{"formula": "Zn2Ca2AsS2Cl", "sg": "Imm2, orthorhombic", "xc": "PET-MAD-S 1.6 (machine-learned potential)", "volume per atom [Å³/atom]": 22.5}
{"formula": "Zn2GeSiN4", "sg": "I-4", "case": "-2% biaxial strain in the (001) plane", "xc": "HSE06", "calculated Eg^dir [eV]": 4.205}
{"formula": "MoOBr2I2", "sg": "C2/m, monoclinic", "case": "(001) biaxial strain, ε = -0.75%", "xc": "PBEsol+DMFT", "largest persistent d-electron local moment in the paramagnet [Bohr magnetons]": 0.208, "maximum equal-time d-shell moment [Bohr magnetons]": 1.725, "ratio of the quasiparticle effective mass to the band mass": 1.104}
{"formula": "ZrAlSiN", "sg": "P63mc, hexagonal", "case": "cell parameters taken from AlTiSiN", "xc": "r2SCAN", "e-ph resistivity at room temperature (I ∥ ab) [μΩ cm]": 36.88, "300 K lattice-scattering resistivity along c [μΩ cm]": 106.7, "electron-phonon coupling strength λ": 0.905, "electron mean free path at room temperature [nm]": 2.657}
{"formula": "PdNiGe", "sg": "P4/nmm", "case": "+1.5% biaxial strain in the (110) plane, other dimensions held", "xc": "PET-OMAD-S (machine-learned potential)", "lowest optical-branch frequency at the BZ center (negative for an imaginary mode) [cm⁻¹]": 80.31}
{"formula": "Mg-Cu-Al compound MgCuAl", "sg": "Imma, orthorhombic", "xc": "HSE06", "volume per atom [Å³/atom]": 15.9}
{"formula": "CdPb2S2Se", "sg": "P-3m1, trigonal", "xc": "r2SCAN", "volume per atom [Å³/atom]": 25.3}
{"formula": "CuAgHgI4 (copper silver mercury iodide)", "sg": "I-4, tetragonal", "xc": "SevenNet-l3i5 (machine-learned potential)", "G_VRH [GPa]": 5.14, "isotropic Young's modulus in the Voigt–Reuss–Hill (VRH) scheme [GPa]": 12.84, "maximum zone-centre phonon frequency ω_max of the modelled cell [cm⁻¹]": 132.3, "mixing energy relative to Ag2HgI4 and Cu2HgI4 in the I-42m structure [meV per atom]": 3.462, "Poisson's ratio (Voigt–Reuss–Hill average)": 0.249, "longitudinal wave velocity of the polycrystalline aggregate [km/s]": 1.669}
{"formula": "Al3Ga2N3P2", "sg": "R3m, rhombohedral", "case": "under 5 GPa", "xc": "WC", "near-Fermi-level density of states (DOS, window half-width ≈ 0.2 eV) [states/eV per atom]": 0.102}
{"formula": "LiSb3O4Br2", "sg": "Amm2, orthorhombic", "xc": "DD-RSH-CAM", "calculated E_gap [eV]": 2.93}
{"formula": "Al3InP2Sb2", "sg": "P3m1, trigonal", "xc": "r2SCAN+D3(BJ)-ATM", "volume per atom [Å³/atom]": 25.8}
{"formula": "In2NP", "sg": "R3m, rhombohedral", "xc": "r2SCAN", "lattice parameter along the a axis [Å]": 3.839, "c-axis length [Å]": 19.17, "crystallographic density Dx [g/cm^3]": 5.593, "average nearest-neighbour interatomic distance [Å]": 2.274}
{"formula": "SnSi9 (tin silicide)", "sg": "I-4, tetragonal", "case": "cell parameters taken from GeSi9", "xc": "HSE06", "calculated Eg^dir [eV]": 1.751}
{"formula": "SrRu2Ge2", "sg": "I4/mmm", "xc": "PBEsol", "intrinsic resistivity at 300 K [μΩ cm]": 29.1}
{"formula": "ZrTiSnS6 (zirconium titanium tin sulfide)", "sg": "P3m1, trigonal", "xc": "PET-OMAD-S+D3(BJ) (machine-learned potential)", "volume per atom [Å³/atom]": 19.5}
{"formula": "VZnAgS3O", "sg": "P1, triclinic", "xc": "PBEsol", "formation energy per atom [eV per atom]": -0.82}
{"formula": "Zr2NbMo3", "sg": "R-3m", "xc": "HSE06", "calculated E_gap [eV]": 0.00}
{"formula": "LaLuCu2O2S2", "sg": "P4mm", "xc": "PBEsol", "volume per atom [Å³/atom]": 15.2}
{"formula": "Ge2AsPSe2", "sg": "P-1, triclinic", "xc": "LDA", "remark": "doubtful: it includes the strain energy of another functional's geometry", "mixing energy relative to GeAsSe and GePSe in the C2/m structure [meV per atom]": 3.981}
{"formula": "CdHgZn2Se4 (cadmium mercury zinc selenide)", "sg": "R3m, rhombohedral", "xc": "SevenNet-0 (machine-learned potential)", "incompressibility [GPa]": 48}
{"formula": "HfPdGe (hafnium palladium germanide)", "sg": "F-43m, cubic", "case": "cell parameters taken from TiPdGe", "xc": "PET-OMat-S (machine-learned potential)", "lowest optical-branch frequency at the BZ center (negative for an imaginary mode) [cm⁻¹]": 189.2}
{"formula": "Hf-Zr-Ni-Ru compound Hf2Zr4Ni3Ru3", "sg": "I4/mmm, tetragonal", "xc": "HSE06", "calculated E_gap [eV]": 0.00}
{"formula": "chalcopyrite cadmium germanium diphosphide", "xc": "B3PW91", "calculated E_gap [eV]": 1.97, "experiment": "band gap = 1.72 eV (chalcopyrite)"}
{"formula": "K2PtSe2 (potassium platinum selenide)", "sg": "Immm, orthorhombic", "xc": "HSE06", "calculated Eg^dir [eV]": 2.617}
{"formula": "SnHfO3", "sg": "R3m", "case": "-4.5% biaxial strain in the (0001) plane, other dimensions held", "xc": "PBEsol", "lowest optical-branch frequency at the BZ center (negative for an imaginary mode) [cm⁻¹]": 128.1, "mean electronic dielectric constant ε∞": 6.224, "static refractive index n(0) averaged over directions": 2.495, "double refraction (ne − no)": -0.074}
{"formula": "MgZnSe2 (magnesium zinc selenide)", "sg": "P-4m2, tetragonal", "case": "under 4 GPa", "xc": "PET-OMat-S (machine-learned potential)", "volume per atom [Å³/atom]": 23.6}
{"formula": "ScPtP (scandium platinum phosphide)", "sg": "P-6m2, hexagonal", "xc": "r2SCAN", "formation energy per atom [eV per atom]": -1.35}
{"formula": "CsRb3N6I2", "sg": "P4", "xc": "r2SCAN", "remark": "doubtful", "hole effective mass mh* harmonically averaged over directions [m0]": 3.467}
{"formula": "BaO3 (barium oxide)", "sg": "Aea2, orthorhombic", "case": "under 5 GPa", "xc": "optB88-vdW", "calculated Eg^dir [eV]": 2.354}
{"formula": "V2InN", "sg": "R-3m", "xc": "PBEsol", "θD^el [K]": 431.6}
{"formula": "NaIn2I3 (sodium indium iodide)", "sg": "Immm, orthorhombic", "xc": "BLYP", "remark": "without LO-TO splitting", "highest phonon wavenumber at q = 0 (without LO–TO splitting) [cm⁻¹]": 98}
{"formula": "Cd2In3AlO8 (cadmium indium aluminum oxide)", "sg": "R-3m, rhombohedral", "xc": "r2SCAN", "lowest optical-branch frequency at the BZ center (negative for an imaginary mode) [cm⁻¹]": 91.13, "orientation-averaged phonon thermal conductivity at room temperature [W/m-K]": 13.06, "in-plane (⊥ c) lattice thermal conductivity at room temperature [W/m-K]": 13.56, "c-axis phonon thermal conductivity κph at room temperature [W/m-K]": 12.05, "mean phonon thermal conductivity κph at room temperature, excluding phonon-isotope scattering [W/m-K]": 13.18}